formula, space group, functional, remark, magnetic moment per atom [Bohr magnetons per atom]
CsHTe, No. 52, DFT-HSE06, -, 0.00
AlLaTe, No. 63, r2SCAN+rVV10, -, 0.00
TiAl7Ba16GeSb7S40, No. 8, HSEsol, -, 0.00
V2MnSe3, No. 194, DFT-r2SCAN, -, 0.00
Ta4Se2S5, No. 146, r2SCAN+rVV10, -, 0.00
Zr5Ge3, No. 193, DFT-r2SCAN, -, 0.00
PrPt6B2, P6/mmm, DFT-r2SCAN, 4f moments left out, 0.00
Li3OCl, Pm-3m, DFT-r2SCAN, -, 0.00
Sc10CsTe12, No. 147, DFT-r2SCAN, -, 0.00
Tl2GeO3, No. 15, DFT-HSE06, -, 0.00
Rb8Zn8Mo12O47(O2), P1, DFT-r2SCAN, -, 0.00
RuDySi2, No. 63, DFT-r2SCAN, 4f moments left out, 0.00
CdLa2AsP3, No. 4, DFT-r2SCAN, -, 0.00
Al2BeB2, No. 65, DFT-r2SCAN, -, 0.00
SnCa3Te4, No. 65, DFT-HSE06, -, 0.00
Mn5Si3, P63/mcm, DFT-HSE06, the magnetic order is undecided, 2.08
Re2AuPdN4, No. 6, DFT-r2SCAN, -, 0.00
In2GeTe, No. 115, DFT-PBEsol, -, 0.00
SnMgCaTe3, No. 156, r2SCAN+rVV10, -, 0.00
AlGaSb2, No. 115, DFT-r2SCAN, -, 0.00
Ga2ZnGeAsP3, No. 36, DFT-r2SCAN, -, 0.00
WTa2O8, No. 63, r2SCAN+rVV10, -, 0.00
DyO4N, No. 39, rev-vdW-DF2, 4f moments left out, 0.00
MgLiB15C3N12, No. 147, DFT-r2SCAN, -, 0.00
Sn7Al5Ti18N9, No. 8, DFT-r2SCAN, -, 0.00
SnMg2S4, No. 227, r2SCAN+rVV10, -, 0.00
Y7TlN7, No. 123, DFT-r2SCAN, -, 0.00
Au2CuTi3, No. 129, DFT-r2SCAN, -, 0.00
TmAgS2, P-421m, DFT-r2SCAN, 4f moments left out, 0.00
HgCeK2F8, No. 85, DFT-r2SCAN, -, 0.00
V8Bi7CaO32, No. 1, DFT-r2SCAN, -, 0.00
SnAu2MgO4, No. 10, DFT-HSE06, -, 0.00